Ti4WC4 (titanium tungsten carbide) (No. 87) | PBEsol | enthalpy of formation: -0.78 eV/atom
MgWO4 (magnesium tungsten oxide) (No. 15) | r²SCAN+rVV10 | enthalpy of formation: -2.62 eV/atom; vs lab value: MgWO4 (P2/c): formation enthalpy -345.2 kcal/mol (298 K)
HfTa2W3C6 (hafnium tantalum tungsten carbide) (No. 99) | r2SCAN | enthalpy of formation: -0.32 eV/atom
Ba2CuSi (barium copper silicide) (No. 160) | PBEsol | enthalpy of formation: -0.29 eV/atom
HgIn2Se2 (mercury indium selenide) (No. 166) | PET-OMAD-S (machine-learned potential) (remark: doubtful: it relaxed to a cell whose proportions differ from the given one's by over 8%) | enthalpy of formation: -0.32 eV/atom
Ca2LaO2 (R-3m) | RPA@r²SCAN | enthalpy of formation: -2.31 eV/atom
Zr2WS2Se4 (No. 156) | LDA (remark: doubtful: it includes the strain energy of another functional's geometry) | enthalpy of formation: -1.04 eV/atom
RbVN2 (Fd-3m) | vdW-DF3-opt2 | enthalpy of formation: -0.95 eV/atom
Hf-Cu compound HfCu2 (No. 191) | r²SCAN+SOC | enthalpy of formation: -0.14 eV/atom
B4PAs2Sb (No. 160) | LDA | enthalpy of formation: 0.06 eV/atom
Cd2InPN4 (No. 31) | PET-OMat-S (machine-learned potential) | enthalpy of formation: -0.10 eV/atom
Hf-Ta-Al compound HfTaAl2 (No. 65) | MS1 | enthalpy of formation: -0.28 eV/atom
La-Pt-Ga compound La2PtGa3 (No. 44) | BLYP (remark: doubtful: it includes the strain energy of another functional's geometry) | enthalpy of formation: -0.81 eV/atom
Sc4InYN6 (C2/m) | AM05 (remark: doubtful: it includes the strain energy of another functional's geometry) | enthalpy of formation: -1.73 eV/atom
In5Ga2As3Sb4 (R3m) | r2SCAN | enthalpy of formation: -0.26 eV/atom
Ti3C2V (P63/mmc) | HSE06 | enthalpy of formation: -0.61 eV/atom
Rb4AuBr3 (rubidium gold bromide) (No. 65) | LDA | enthalpy of formation: -1.50 eV/atom
MgSrPdAg (R3m) | r2SCAN | enthalpy of formation: -0.44 eV/atom
Ba2ReH7 (barium rhenium hydride) (No. 8) | WC (remark: doubtful: it includes the strain energy of another functional's geometry) | enthalpy of formation: -0.46 eV/atom
ordered In0.4Ga0.2Al0.4N (No. 44) | r2SCAN | enthalpy of formation: -0.75 eV/atom
Ti2Mo2C3N (Cmmm) | r2SCAN | enthalpy of formation: -0.70 eV/atom
Ta4CoSi (tantalum cobalt silicide) (No. 97) | r²SCAN+rVV10 | enthalpy of formation: -0.44 eV/atom
NiTe2 (nickel telluride) (No. 58) | PET-OMat-S (machine-learned potential) | enthalpy of formation: -0.20 eV/atom; vs lab value: NiTe2 (P-3m1): formation enthalpy -21 kcal/mol (298 K)
MgBe3Se3Te (No. 25) | rMS-RPBEl | enthalpy of formation: -0.77 eV/atom
La-Y-Ga-In compound LaYGaIn (No. 216) | r2SCAN | enthalpy of formation: -0.61 eV/atom
Nb3Co2Ga3 (P-62m) | LDA (remark: doubtful) | enthalpy of formation: -0.32 eV/atom
Hf3SnO8 (hafnium tin oxide) (No. 215) | LDA | enthalpy of formation: -3.40 eV/atom
NaHgSbO4 (I-4) | HSE06 (remark: doubtful: it relaxed to a cell whose proportions differ from the given one's by over 8%) | enthalpy of formation: -1.03 eV/atom
Bi3SbTe6 (No. 8) | MACE-MPA-0+D3(BJ) (machine-learned potential) | enthalpy of formation: -0.22 eV/atom
Ag2LiRhH6 (silver lithium rhodium hydride) (No. 225) | r²SCAN+D3(BJ)-ATM | enthalpy of formation: -0.04 eV/atom
Pt-Au compound Pt7Au (No. 225) | r2SCAN | enthalpy of formation: 0.03 eV/atom
Zr2GeS5Te (No. 8) | LDA | enthalpy of formation: -1.05 eV/atom